Crystal & Space group & System & Functional & Remark & Result \\
\hline
a free-standing (010) film of 6 cation layers cut from monoclinic (P21/c) Hf0.5Zr0.5O2 & - & Hf and Zr in alternate planes, with 4 H2O taken up on each face per 27 Å² cell & r2SCAN+rVV10 & not checked against measurements; some molecules are loosely bound and turn easily; sensitive to the arrangement of H & effective coordination number (ECN) in cation layer 1, counting from the face with higher E_vac 6.8; effective coordination number (ECN) in cation layer 2, counting from the face with higher E_vac 6.7; effective coordination number (ECN) in cation layer 3, counting from the face with higher E_vac 6.8; effective coordination number (ECN) in cation layer 4, counting from the face with higher E_vac 6.7; effective coordination number (ECN) in cation layer 5, counting from the face with higher E_vac 6.8; effective coordination number (ECN) in cation layer 6, counting from the face with higher E_vac 6.8 \\
gas-phase dissociation Rh(EtCp)(CO)2 → Rh(CO)2 + EtCp & - & - & ωB97M-V//ωB97X-D3(BJ) & not checked against measurements & bond dissociation energy at 0 K 3.73 eV \\
one Ag atom on free-standing monolayer 1H-TaS2 with O in place of one S of the upper face & - & - & rev-vdW-DF2 & the same calculation in r2SCAN+rVV10 missed its lab check & binding energy at the global-minimum site with respect to the free atom, positive if bound 2.05 eV; energy at the penetration transition state, referenced to the free atom 1.90 eV; energy of the Ag atom at its global minimum site, bulk Ag as reference 0.71 eV; E_f of the penetration transition state (μ_Ag = bulk Ag) 4.66 eV; most favorable site energy, adatom on the perfect sheet as reference -0.03 eV; saddle-point energy for permeation through the sheet, relative to an adatom on the pristine sheet 3.93 eV \\
ligand-exchange pathway from ZnCl2 + AlI3 to ZnClI + AlClI2 in the gas phase & - & - & PBE0-D3(BJ)//ωB97X-D3(BJ) & not checked against measurements & reaction enthalpy ΔHr (298 K) -31.8 kJ/mol \\
gaseous F2 & - & name: fluorine & CCSD(T)//ωB97X-D3(BJ) & - & VIE 15.72 eV; adiabatic IE 15.66 eV \\
gas-phase ion-pair formation e⁻ + n-C3F7OCF=CF2 → CF3CFCF2OCFCF2⁺ (rearranged) + F⁻ + e⁻ & - & parent molecule: perfluoro(propyl vinyl ether) & PBE0-D3(BJ)//ωB97X-D3(BJ) & not checked against measurements; a ground state's spin is unsure & thermochemical threshold at 0 K 10.71 eV \\
Rh(100) with one Rh atom 1.8 Å below the surface replaced by In & - & - & BEEF-vdW on rescaled rev-vdW-DF2 geometries & the same calculation in rev-vdW-DF2 missed its lab check on pure metals & E_form(In_Rh) with respect to InH3(g) − 3/2 H2(g) and solid Rh -2.34 eV; segregation energy relative to the equivalent site 3.7 Å below the surface (negative if this site is favored) -0.09 eV \\
amorphous In-Ga-Zn oxide (In:Ga:Zn = 1:3:2) & - & Zn atom (neighbours O at 1.90, 2.01, 2.08 and 2.20 Å; nearest metal Zn at 3.04 Å; 3.81 Å from the defect) at an O vacancy (charge +2; the missing O was bonded to 3 Ga; nearest metals Ga at 1.7 Å, Ga at 1.9 Å, Zn at 3.1 Å, Zn at 3.3 Å and Ga at 3.4 Å) & LAK on r2SCAN geometries & such values missed their lab check; a learned potential made the glass; includes a lasting rearrangement of the glass & electric quadrupole interaction constant C_Q(⁶⁷Zn) 40.9 MHz; quadrupole asymmetry parameter η 0.34 \\
gas-phase reaction between ZrF4 and SiH2 yielding the insertion product Zr(SiH2F)F3 & - & - & ωB97M-V//ωB97X-D3(BJ) & this method missed its lab check on activation energies & TS enthalpy at 298 K relative to separated reactants (singlet pathway, step 2 of 2) -99.3 kJ/mol \\
YNi2Ge2 & I4/mmm & r2SCAN-optimized geometry & r2SCAN + spin-orbit coupling + Boltzmann transport with a constant relaxation time & the same calculation in r2SCAN missed its lab check on Hall coefficients for a constant mean free path & weak-field ordinary Hall coefficient at 295 K with the magnetic field along the a axis 2.14 ×10⁻¹⁰ m³/C; ordinary Hall resistivity per unit field ρH/B at 295 K for weak B along c (negative for electron-like conduction) -1.13 ×10⁻¹⁰ m³/C; ordinary Hall effect (OHE) coefficient averaged over orientations at 295 K (weak field, negative for electrons) 1.05 ×10⁻¹⁰ m³/C \\
thermal-mode ALD Ir on Ir(111) (precursor: Ir(CH2CHCH2)3, co-reactant: N2O) & - & doses: 10 Pa for 2 s then 100 Pa for 10 s, with 5 s purges & a mean-field microkinetic model on optB88-vdW//rev-vdW-DF2 (worse than guessing on published processes) & this model missed its lab check; the precursor already loosens a ligand as it lands; the model has no sink for the precursor's carbon, so any that stays limits growth; unlimited, CVD-like growth from an endless supply of gas, with solid C favoured; the outcome rests on a by-product's vapour pressure, which is very unsure & net Ir growth per cycle at 400 °C 0.48 atoms/nm² \\
clean platinum (111) surface & - & reaction RuCpEt(CO)2 → Ru(C5H5)(CO)2* + Et* (RuCpEt(CO)2 = dicarbonyl(cyclopentadienyl)(ethyl)ruthenium), supercell area of 1.07 nm² & rev-vdW-DF2//r2SCAN+rVV10 & r2SCAN+rVV10 missed its lab check on barriers; a lower path may exist; its electronic state is in doubt & Ea from the adsorbed state 0.91 eV; ETS − E(separated reactants) -1.22 eV \\